Calculated properties

- Mo3Al (space group Pm-3n), Cr migration by the vacancy mechanism, on Mo's site, paired with a vacancy of Mo: PBEsol on r2SCAN geometries magnetic moment of Cr (in the lowest state) 0 μB
- NiAl (space group Pm-3m), chromium diffusion via vacancies, occupying the Ni lattice site, associated with a missing Ni atom: optB86b-vdW on r2SCAN geometries magnetic moment of Cr (at the transition state) 2.32 μB
- NbB2 (space group P6/mmm), added Cr atom, on a B site, having kicked out the B atom: DFT (r2SCAN) magnetic moment of Cr 0 μB, relaxation volume 19.3 Å³, shortest Cr-B distance 1.95 Å
- NbSi2 (space group P6_222), chromium diffusion via vacancies, occupying the Nb lattice site, associated with a missing Nb atom: PBEsol on r2SCAN geometries magnetic moment of Cr (at the transition state) 0 μB
- WN (space group Pm-3m), Cr_i diffusion: RPBE on r2SCAN geometries magnetic moment of Cr (at the transition state) 1.68 μB
- W2N (space group I4_1/amd), substitutional chromium impurity at the tungsten site: optB86b-vdW on r2SCAN geometries magnetic moment of Cr 1.71 μB
- HfB2 (space group P6/mmm), Cr_i diffusion: optB86b-vdW on r2SCAN geometries magnetic moment of Cr (in the lowest state) 1.03 μB
- RuAl (space group Pm-3m), chromium diffusion via vacancies, occupying the Al lattice site, associated with a missing Al atom: PBEsol on r2SCAN geometries (remark: in the lowest pair an atom of Ru has filled the Al vacancy and left its own site empty) magnetic moment of Cr (in the lowest state) 0.36 μB
- Ti (space group P6_3/mmc), chromium interstitial: DFT (r2SCAN) magnetic moment of Cr 0 μB, relaxation volume 13.6 Å³, shortest Cr-Ti distance 1.93 Å
- V2N (space group P-31m), substitutional chromium impurity at the vanadium site: RPBE on r2SCAN geometries magnetic moment of Cr 0.42 μB
- V2AlC (space group P63/mmc), interstitial Cr: DFT (r2SCAN) magnetic moment of Cr 1.33 μB, relaxation volume 13.8 Å³, shortest Cr-Al distance 2.19 Å, shortest Cr-V distance 2.46 Å